Within DFT (r2SCAN), a Ga atom (bonded to 4 O; 3.30 Å from the defect) at an O vacancy holding two H (charge 0; as two H on metals; the missing O was bonded to 4 In; nearest metals In at 2.1 Å, In at 2.3 Å, In at 2.3 Å, In at 2.5 Å and Zn at 3.5 Å) in amorphous InGaZnO4 with a low mass density of 5.53 g cm⁻³ (remark: such values missed their lab check; a learned potential made the glass; the structure isn't a minimum in HSE06) is found to have a nuclear quadrupole coupling constant C_Q of ⁷¹Ga of 18.7 MHz and an EFG asymmetry parameter η of 0.50.